First-principles data

| crystal | case | method | remark | result |
|---|---|---|---|---|
| B-O bond-breaking reaction in wet etching of borosilicate glass (modeled as a B(OH)₂-OSi(OH)₃ cluster) by aqueous HF₂⁻ | A-type (associative) path, +1 explicit H2O, 1 M etchant | PBE0-D3(BJ)/SMD//B3LYP-D4 | this method missed its lab check; with so few waters the barrier may be far off | overall free-energy barrier ΔG‡ (25 °C, largest climb from the reactants or any earlier minimum) 50.8 kJ mol⁻¹; log10(k_Eyring/s⁻¹) per bond at 25 °C with 1 mol/L etchant 3.9 |
| aqueous cleavage of the Si-O bond of Si(OH)2-O in the ring Si(OH)2O(SiH2O)2 (a cluster model of strained SiO2) by F⁻ with NH4⁺ | 3 more waters included explicitly, 1 mol dm⁻³ etchant with its components already associated, proceeds associatively | r²SCAN-D4/SMD//B3LYP-D4 | this method missed its lab check | overall free-energy barrier ΔG‡ (25 °C, largest climb from the reactants or any earlier minimum) 41.3 kJ mol⁻¹; log10 of the Eyring rate constant per bond (s⁻¹) at 25 °C and 1 M preassociated etchant 5.6 |
| solution-phase oxidation by ClO⁻ of the Si–Si linkage in SiF₃–SiH₃ (a cluster mimicking silicon, with water as solvent) | stepwise oxidation mechanism, 3 additional explicit waters, etchant concentration 1 mol/L | r²SCAN-D4/SMD//B3LYP-D4 | this method missed its lab check; another saddle is lower in this method; only the oxidant's O transfer was searched, and its Cl transfer may be much faster | overall free-energy barrier ΔG‡ (25 °C, largest climb from the reactants or any earlier minimum) 45.5 kJ mol⁻¹; log10(k_Eyring/s⁻¹) per bond at 25 °C with 1 mol/L etchant 4.8 |
| aqueous-phase scission of the silicon–oxygen bond in SiF₃-OSiH₃ (a molecular model for SiO₂) by HF | etchant at 1 mol/L, no additional explicit waters, associative path | LC-ωPBE-D3(BJ)/SMD//B3LYP-D4 | this method missed its lab check | overall free-energy barrier ΔG‡ (25 °C, largest climb from the reactants or any earlier minimum) 102.2 kJ mol⁻¹; log10(k_Eyring/s⁻¹) per bond at 25 °C with 1 mol/L etchant -5.1 |
| silicon–oxygen bond rupture by F⁻ together with NH₄⁺ in water for the Si(CH₃)(OH)₂–OSi(OH)₃ cluster representing a low-k organosilicate | 3 more waters included explicitly, 1 mol dm⁻³ etchant with its components already associated, proceeds associatively | r²SCAN-D4/SMD//B3LYP-D4 | this method missed its lab check | overall free-energy barrier ΔG‡ (25 °C, largest climb from the reactants or any earlier minimum) 57.3 kJ mol⁻¹; log10 of the Eyring rate constant per bond (s⁻¹) at 25 °C and 1 M preassociated etchant 2.8 |
| rupture of the Si–N linkage of Si(NHSiH₃)F₂–NHSiH₃ (a molecular model of silicon nitride) by H₃PO₄ and H₃O⁺ acting together in water | associative alternative to the most favorable pathway found, 1 M etchant as a preformed complex, 3 added explicit waters | LC-ωPBE-D3(BJ)/SMD//B3LYP-D4 | this method missed its lab check; ωB97M-V's Si-N barriers are far below those from measured etch rates | overall free-energy barrier ΔG‡ (25 °C, largest climb from the reactants or any earlier minimum) 63.2 kJ mol⁻¹ |
| aqueous oxidation of the Si-Si bond of SiH(OH)-SiH2 in the ring SiH(OH)(SiH2)3 (a cluster model of amorphous silicon) by H2O2 | stepwise oxidation mechanism, 3 additional explicit waters, etchant concentration 1 mol/L | DLPNO-CCSD(T)/CBS//B3LYP-D4 plus ωB97M-V/SMD solvation | this method missed its lab check | overall free-energy barrier ΔG‡ (25 °C, largest climb from the reactants or any earlier minimum) 84.2 kJ mol⁻¹; log10(k_Eyring/s⁻¹) per bond at 25 °C with 1 mol/L etchant -2.0 |
| Si–N bond-breaking reaction of Si(NH₂)₃-N(SiH₃)₂ (a cluster representing silicon nitride) with HF and H₃PO₄ in water | 3 more waters included explicitly, 1 mol dm⁻³ etchant with its components already associated, proceeds associatively | r²SCAN-D4/SMD//B3LYP-D4 | this method missed its lab check; probably overstates the barrier, as another protonated group would leave first; rough, as its top isn't a saddle; ωB97M-V's Si-N barriers are far below those from measured etch rates | overall free-energy barrier ΔG‡ (25 °C, largest climb from the reactants or any earlier minimum) 113.5 kJ mol⁻¹; log10 of the Eyring rate constant per bond (s⁻¹) at 25 °C and 1 M preassociated etchant -7.1 |
| the aqueous cleavage of the Ge-O bond of Ge(OH)3-OH by water | 3 further explicit waters, in pure water, an alternative to the lowest path found, associative path | r²SCAN-D4/SMD//B3LYP-D4 | this method missed its lab check | overall free-energy barrier ΔG‡ (25 °C, largest climb from the reactants or any earlier minimum) 44.5 kJ mol⁻¹ |
| aqueous etch step in which the Si-O bond of the Ga-silicate cluster SiF₃-OGa(OH)₂(H₂O) is acid-hydrolyzed with H₃O⁺ | associative pathway, 3 additional explicit waters, etchant concentration 1 mol/L | ωB97M-V/SMD//B3LYP-D4 | this method missed its lab check; the metal has fewer neighbors than in many solids, so may react far more easily than its film; the metal may hold too few waters; forms with a further bridge, which can be much lower, were left out | overall free-energy barrier ΔG‡ (25 °C, largest climb from the reactants or any earlier minimum) 34.5 kJ mol⁻¹; log10(k_Eyring/s⁻¹) per bond at 25 °C with 1 mol/L etchant 6.8 |
| aqueous oxidation of the Si-Si bond of Si(BH3⁻)(SiH3)(OH)-SiH3 (a cluster model of silicon with boron) by H2O2 | 3 further explicit waters, etchant at 1 mol/L, a second alternative to the lowest path found, multistep oxidation | PBE0-D3(BJ)/SMD//B3LYP-D4 | this method missed its lab check; rough, as a constrained structure stands in for a saddle | overall free-energy barrier ΔG‡ (25 °C, largest climb from the reactants or any earlier minimum) 119.1 kJ mol⁻¹ |
| aqueous cleavage of the Si-Si bond of SiH(NH2)2-SiH3 (a cluster model of silicon-rich nitride) by water | 3 additional explicit water molecules, pure water, associative mechanism | LC-ωPBE-D3(BJ)/SMD//B3LYP-D4 | this method missed its lab check | overall free-energy barrier ΔG‡ (25 °C, largest climb from the reactants or any earlier minimum) 68.6 kJ mol⁻¹; lg(k/s⁻¹) per bond from Eyring theory in pure H2O at 25 °C 0.8 |